When the sublimation 1/3 Zn3(C6H12NO)3(Me)3(s) → ZnC7H15NO(g) (C6H12NO has SMILES CC([O-])=NC(C)(C)C) (molecular crystal, space group P-1, 2 formula units per primitive cell) is calculated with r²SCAN-D4//rev-vdW-DF2 (remark: the same calculation in rev-vdW-DF2 missed its lab check on differences between like compounds), the ΔE_sub (static, no vibrations) is 119.7 kJ/mol and the Δ_subH at 298 K (approximated by static Δ_subE − 2RT) is 114.7 kJ/mol. When antisite cobalt on the silicon sublattice in cobalt disilicide [Fm-3m] is calculated with DFT-r2SCAN, the Ω_rel (supercell size: 96 sites) is 0.3 Å³, the Q_Bader(Co), antisite is 0.26 e and the magnetic moment of the cobalt antisite defect atom is 1.73 μB. We ran scalar-relativistic PBE0 on an isolated pair of neutral Ga and W atoms (lowest electronic state found, classical scattering by the repulsive part of the potential, by centre-of-mass energy) (remark: not checked against measurements) and found that its diffusion cross section at 100 eV is 4.50 Å², its diffusion cross section at 300 eV is 2.88 Å², its diffusion cross section at 1000 eV is 1.64 Å² and its diffusion cross section at 3000 eV is 0.924 Å². When the reaction C=C + H2O → C(OH)-CH of one molecule with one C=C bond in hydrogenated a-C containing 36 atom % H (C96H54 supercell) (at one 1.34 Å bond picked as typical, with the attacked C bonded to 1 H and 2 C, and the double bond's other C to 1 H and 2 C at angles of 119° and 121° to the bond, at the transition state) is calculated with r²SCAN+rVV10 (remark: the glass is a bond-switching model), the attacked-C Bader charge is 0.05 e, the Bader charge of the double bond's other C is -0.13 e, the net atomic charge of the molecule's O from Bader analysis is -1.10 e and the net atomic charge of the transferred H from Bader analysis is 0.32 e.